Calculated properties

Task: estimate the PBEsol+D3 result for the tetragonal Ag1 Br4 Cs5 (110) surface (I4/mmm, #139) (7.2 Å thick layer).
Answer: ionization energy 3.3 eV

Task: estimate the DFT (PBEsol) result for the wolframite InNbO4 (001) surface (10.3 Å thick layer).
Answer: ionization energy 6.8 eV

Task: estimate the DFT (r2SCAN) result for the tetragonal GdNbO4 (101) surface (14.2 Å thick layer).
Answer: ionization energy 5.7 eV

Task: estimate the DFT (PBEsol) result for a two-dimensional (2D) nanosheet of Al1 B2 N3.
Answer: ionization energy 5.5 eV

Task: estimate the PBEsol+D3 result for the (110) surface of In2AsBi (I-42d) (6.9 Å film).
Answer: ionization energy 4.5 eV

Q: What does r²SCAN+rVV10 give for the tetragonal K2 Ni1 O2 (110) surface (I4/mmm, #139) (11.1 Å thick layer)?
A: The ionization energy is 4.3 eV.

Q: What does DFT (PBEsol) give for a (001)-oriented film of Au1 Cs1 Te1 (thickness ~14 Å, Na replacing the outermost Cs atoms)?
A: The ionization energy is 4.5 eV.

Task: estimate the mTASK result for a sheet of Hf2ZrS3Se3 (P31m) (2 layers) (remark: doubtful).
Answer: ionization energy 6.3 eV

Task: estimate the DFT (PBEsol) result for the monoclinic Cu2 O4 Si1 Zn1 (010) surface (C2/m, #12) (5.6 Å thick layer).
Answer: ionization energy 5.2 eV

Task: estimate the r²SCAN+rVV10 result for the orthorhombic Cd1 Hg1 O1 Se1 (100) surface (Pca2_1, #29) (6.7 Å thick layer).
Answer: ionization energy 5.7 eV

Task: estimate the AM05 result for the (100) surface of MgTl2SiSe4 (I-42m) (11.9 Å film).
Answer: ionization energy 5.7 eV

Task: estimate the DFT (PBEsol) result for the monoclinic Cl1 H2 Ho1 O2 (010) surface (P2_1/m, #11) (5.4 Å thick layer).
Answer: ionization energy 6.1 eV

Task: estimate the vdW-DF3-opt2 result for the monoclinic ordered CuIn0.5Al0.5SSe (100) surface (C2, #5) (13.8 Å thick layer).
Answer: ionization energy 5.0 eV

Q: What does N12-SX give for the orthorhombic Rb2 Se2 Te1 (110) surface (Cmc2_1, #36) (19.0 Å thick layer)?
A: The ionization energy is 4.3 eV.

Q: What does HISS give for the rhombohedral Ca1 Hf1 O3 (11-20) surface (R-3, #148) (11.0 Å thick layer)?
A: The ionization energy is 7.7 eV.

Task: estimate the r²SCAN+SOC result for the monoclinic O4 W1 Zn1 (010) surface (P2_1/c, #14) (4.7 Å thick layer).
Answer: ionization energy 7.5 eV